Q: What does r²SCAN with semicore states give for an O atom (bonded to 1 In, 1 Ga and 1 Zn at 1.86 to 2.08 Å) in melt-quenched amorphous InGaZnO$_4$ (quench rate 270 K/ps) (defect-free, quenched sample 7) (remark: such values missed their lab check; a learned potential made the glass)?
A: The quadrupole coupling C_Q of ¹⁷O is 5.16 MHz.